Computed values

formula & space group & case & theory & remark & result & lab value \\
\hline
MgHfFe$_2$Si$_2$H$_2$ & #99 & - & DFT (PBEsol) & - & G 69 GPa; modulus of elasticity in tension 177 GPa & - \\
Li$_2$V$_3$O$_5$ & #84 & - & HSE06 hybrid DFT & - & enthalpy of formation -2.5 eV per atom & - \\
CuZnSn & #216 & - & r2SCAN meta-GGA & - & G 32 GPa; modulus of elasticity in tension 86 GPa & - \\
SrRu$_2$SiBi$_2$ & #129 & - & r2SCAN meta-GGA & - & average volume per atom 22 Å3/atom & - \\
GeTeS & #122 & - & r2SCAN+rVV10 & - & density ρ 4.22 g/cm³; ΔE vs. competing phases 64 meV per atom; cohesive energy 3.37 eV per atom & GeTeS (β): density = 4.7 g/cm³ (after shock compression) \\
YScAl$_2$O$_6$ & #88 & - & r2SCAN meta-GGA & - & calculated energy gap 4.7 eV & - \\
Sc$_2$SnSe$_5$ & #2 & - & r2SCAN+rVV10 & - & magnetization M 0.0 Bohr magnetons per atom & - \\
In4C & I4/mmm & - & r2SCAN meta-GGA & - & magnetization M 0.0 Bohr magnetons per atom & - \\
Co$_3$Sn$_3$As$_4$ & #7 & - & r2SCAN+rVV10 & - & average volume per atom 18 Å3/atom & - \\
Na$_2$CoSn$_5$ & #5 & - & DFT (PBEsol) & - & enthalpy of formation 0.0 eV per atom & - \\
(NO2)Cu2F5 & C2/c & - & r2SCAN+rVV10 & - & largest local moment 0.74 μB; magnetisation μ$_{0M}$ 0.00 T; E(lowest non-FM order) − E(FM) -31 meV per magnetic atom & - \\
La2Mo2O7 & I41/a & bands: r2scan, kelvin: 600 & r2SCAN+DMFT on the frontier bands at 600 K, paramagnetic & - & calculated paramagnetic-state energy gap from dynamical mean-field theory applied to the frontier bands 1.2 eV; persistent local magnetic moment (frontier-band DMFT) 2 μB & - \\
ZrCo$_2$Ag & #129 & - & r2SCAN meta-GGA & the magnetic order is undecided & magnetization M 0.0 Bohr magnetons per atom & - \\
BaTe$_2$O$_7$ & #74 & - & r2SCAN meta-GGA & - & density ρ 5.79 g/cm³; ΔE vs. competing phases 75 meV per atom; cohesive energy 4.13 eV per atom & - \\
(710)-oriented Na$_4$Li$_7$Cu$_3$SnTe$_9$ surface & #20 & - & r2SCAN meta-GGA & - & surface energy σ 0.3 J m⁻² & - \\
MnFe$_5$B$_3$ & #69 & - & r2SCAN meta-GGA & - & density ρ 7.29 g/cm³; ΔE vs. competing phases 25 meV per atom; cohesive energy 5.25 eV per atom; Fermi-level density of states 0.46 per eV per atom & - \\
Zr$_2$TiN$_4$ & #55 & - & r2SCAN meta-GGA & - & density ρ 6.02 g/cm³; ΔE vs. competing phases 49 meV per atom; cohesive energy 6.76 eV per atom & - \\
Nb$_3$Mn$_2$FeSi$_3$ & #38 & - & r2SCAN+rVV10 & - & compression modulus 170 GPa & - \\
CaLa$_2$IrO$_6$ & #12 & - & r2SCAN meta-GGA & - & enthalpy of formation -2.8 eV per atom & - \\
(10-11)-oriented Mn$_2$B$_5$ surface & #194 & ISPIN = 1 & DFT (PBEsol) & - & surface energy σ 3.5 J m⁻² & - \\
HfO(NO$_3$)$_2$ & #62 & - & r2SCAN+rVV10 & - & average volume per atom 12 Å3/atom & - \\
Sc$_3$MoO$_6$ & #148 & - & r2SCAN+U & - & stabilization energy of the most stable spin configuration found, collinear or not, relative to the trial's own configuration 0.0 meV per magnetic atom; frozen-geometry noncollinear (NCL) energy gain 0.0 meV per magnetic atom; stabilisation energy of non-collinear magnetic order with respect to the lowest-energy collinear order 0.0 meV per magnetic atom; noncoplanar energy gain ΔE vs. the lowest collinear or coplanar spin arrangement 0.0 meV per magnetic atom; stabilisation of the most favourable collinear or non-collinear magnetic structure with respect to FM 2 meV per magnetic atom; net magnetization after relaxing the spin orientations 0.00 T & - \\
Li$_6$FeCr(CO$_3$)$_2$(PO$_4$)$_2$ & #6 & - & r2SCAN+U & - & density ρ 2.85 g/cm³; ΔE vs. competing phases 90 meV per atom & - \\
MgZr$_2$NbO$_3$N$_3$ & #146 & - & HSE06 hybrid DFT & - & calculated energy gap 3.7 eV & - \\
ZrFe$_2$Cu & #160 & - & r2SCAN meta-GGA & - & density ρ 7.81 g/cm³; ΔE vs. competing phases 24 meV per atom; cohesive energy 4.87 eV per atom; Fermi-level density of states 0.55 per eV per atom & - \\
AlAsO$_4$ & #20 & - & HSE06 hybrid DFT & - & calculated min. direct gap 6.28 eV; density ρ 2.85 g/cm³ & AlAsO4 (alarsite, P3121): density = 3.32 g/cm³ \\
(10-10)-oriented hexagonal Pd$_2$Si surface & - & - & r2SCAN meta-GGA & - & work function 4.7 eV & Pd2Si (P-62m): work function = 5.1 eV \\
Cs2Pt & P-3m1 & (0001) surface & r2SCAN meta-GGA & - & IP 2.1 eV & - \\
PdScAlTe$_5$ & #129 & - & r2SCAN+rVV10 & - & magnetization M 0.0 Bohr magnetons per atom & - \\
Bi3O2SeSCl & I4mm & - & HSE06 hybrid DFT & - & calculated min. direct gap 1.28 eV & - \\
LaFe2Si2 & I4/mmm & - & r2SCAN meta-GGA & - & average volume per atom 17 Å3/atom & - \\
CaIn$_2$O$_4$ & #63 & ISPIN = 1 & r2SCAN meta-GGA & - & calculated min. direct gap 2.42 eV & CaIn2O4 (Pnma): band gap = 3.2 eV (powder, approximate, RuO2-loaded photocatalyst) \\